First-principles data

Q: What does PBEsol give for a (11-20) film of TiCu (thickness ≈ 8 Å, W substituted for the outermost Ti)?
A: The DOS near E_F (about ±0.2 eV) is 1.002 states/eV per atom.

Task: estimate the PBEsol result for the RuFe2 (100) surface (Fmmm) (film thickness 7.2 Å).
Answer: DOS near E_F (about ±0.2 eV) 1.381 states/eV per atom, spin polarization around the Fermi energy -10.64 % and maximum local spin moment 2.998 μ_B

Q: What does PBE give for the S (001) surface (Pm-3m) (film thickness 15.2 Å) (remark: doubtful: the cells may differ in a second way, such as a distortion that only some of them made, so their differences needn't come from the stated change)?
A: The DOS near E_F (about ±0.2 eV) is 0.495 states/eV per atom.

Q: What does LDA (VWN) give for a sheet of TiVS4 (P2/m) (1 layer)?
A: The DOS near E_F (about ±0.2 eV) is 0.597 states/eV per atom.

Task: estimate the r²SCAN+SOC result for LaPtGe (I41md).
Answer: DOS near E_F (about ±0.2 eV) 0.545 states/eV per atom

Q: What does PBEsol give for the NiFe (100) surface (C2/m) (film thickness 12.2 Å)?
A: The DOS near E_F (about ±0.2 eV) is 0.999 states/eV per atom, the spin polarization around the Fermi energy is -62.25 % and the maximum local spin moment is 2.748 μ_B.

Q: What does r2SCAN give for the PtCuAl4 (100) surface (I422) (film thickness 6.1 Å)?
A: The DOS near E_F (about ±0.2 eV) is 0.405 states/eV per atom.

Task: estimate the PBE+D3(BJ) result for Ge2P2Te (P-3m1).
Answer: DOS near E_F (about ±0.2 eV) 0.422 states/eV per atom, Voigt–Reuss–Hill shear modulus 12.76 GPa, E_VRH 35.20 GPa, elastic modulus C11 95.90 GPa, elastic modulus C12 54.45 GPa and elastic modulus C13 14.10 GPa

Task: estimate the PBE result for the Hf2TiC3 (010) surface (Cmmm) (film thickness 6.8 Å).
Answer: DOS near E_F (about ±0.2 eV) 0.219 states/eV per atom

Q: What does vdW-DF-C09 give for a sheet of NbWS3Se (C2/m) (layer count 2)?
A: The DOS near E_F (about ±0.2 eV) is 0.559 states/eV per atom.

Task: estimate the revPBE result for the ZrVP (100) surface (Pnma) (film thickness 9.8 Å).
Answer: DOS near E_F (about ±0.2 eV) 0.688 states/eV per atom

Task: estimate the LDA result for the TaNbAsP (100) surface (Imm2) (film thickness 6.7 Å).
Answer: DOS near E_F (about ±0.2 eV) 0.655 states/eV per atom

Q: What does r2SCAN give for the TiFe (110) surface (Pm-3m) (film thickness 4.1 Å)?
A: The DOS near E_F (about ±0.2 eV) is 1.298 states/eV per atom.

Q: What does PBEsol give for the YGe3 (001) surface (Cmcm) (film thickness 3.9 Å)?
A: The DOS near E_F (about ±0.2 eV) is 0.383 states/eV per atom.

Q: What does PBEsol give for a (001) film of PaC2 (thickness ≈ 9 Å, Si substituted for the outermost C) (remark: doubtful)?
A: The DOS near E_F (about ±0.2 eV) is 0.492 states/eV per atom.

Q: What does PBE give for AgTaS3 (Cmcm) (remark: doubtful)?
A: The DOS near E_F (about ±0.2 eV) is 0.031 states/eV per atom.

Q: What does r2SCAN give for the (010) surface of Pt2S2SeTe (Cm) (5.6 Å film) (remark: doubtful)?
A: The DOS near E_F (about ±0.2 eV) is 0.406 states/eV per atom.

Task: estimate the PBEsol+SOC result for a (0001) film of Ru (about 9 Å thick, with Mo for the outermost Ru).
Answer: DOS near E_F (about ±0.2 eV) 0.914 states/eV per atom

Task: estimate the PBEsol result for the CoFe (110) surface (Pm-3m) (film thickness 11.9 Å).
Answer: DOS near E_F (about ±0.2 eV) 0.683 states/eV per atom, spin polarization around the Fermi energy -53.36 % and maximum local spin moment 2.832 μ_B

Task: estimate the vdW-DF result for the HfNiSi2 (100) surface (Pmn21) (film thickness 5.7 Å).
Answer: DOS near E_F (about ±0.2 eV) 0.604 states/eV per atom

Task: estimate the PBEsol result for the CoCuAl2 (110) surface (P4/mmm) (film thickness 8.1 Å).
Answer: DOS near E_F (about ±0.2 eV) 0.489 states/eV per atom

Q: What does PBEsol give for the L12 PtNi3 (111) surface (film thickness 8.4 Å)?
A: The DOS near E_F (about ±0.2 eV) is 1.715 states/eV per atom, the spin polarization around the Fermi energy is -75.51 % and the maximum local spin moment is 0.808 μ_B.

Q: What does PBE give for the (100) surface of NbNiAl2 (I-4m2) (5.7 Å film)?
A: The DOS near E_F (about ±0.2 eV) is 0.734 states/eV per atom.

Task: estimate the PBEsol result for the Ti2CSi (100) surface (Imm2) (film thickness 4.4 Å).
Answer: DOS near E_F (about ±0.2 eV) 0.915 states/eV per atom

Q: What does revPBE give for the LaFeSi (100) surface (P4/nmm) (film thickness 8.1 Å) (remark: doubtful)?
A: The DOS near E_F (about ±0.2 eV) is 1.199 states/eV per atom.

Task: estimate the PBE result for the Si2CGe (11-20) surface (P3m1) (film thickness 8.7 Å).
Answer: DOS near E_F (about ±0.2 eV) 0.177 states/eV per atom

Task: estimate the PBEsol result for the B2 CoAl (110) surface (film thickness 5.9 Å).
Answer: DOS near E_F (about ±0.2 eV) 0.840 states/eV per atom

Task: estimate the PBE result for CeRh2P2 (P4/nmm).
Answer: DOS near E_F (about ±0.2 eV) 1.129 states/eV per atom

Task: estimate the LDA result for a (100) film of SnSb (thickness ≈ 9 Å, Ge substituted for the outermost Sn).
Answer: DOS near E_F (about ±0.2 eV) 0.525 states/eV per atom

Q: What does optB88-vdW give for a sheet of TaMoS4 (Cm) (1 ML)?
A: The DOS near E_F (about ±0.2 eV) is 0.433 states/eV per atom.

Task: estimate the BLYP result for the CoAl2 (11-20) surface (P-3m1) (film thickness 5.5 Å).
Answer: DOS near E_F (about ±0.2 eV) 0.931 states/eV per atom, spin polarization around the Fermi energy -29.69 % and maximum local spin moment 1.095 μ_B

Task: estimate the r2SCAN result for the ordered W0.5Mo0.5Si2 (100) surface (Cmmm) (film thickness 9.0 Å).
Answer: DOS near E_F (about ±0.2 eV) 0.421 states/eV per atom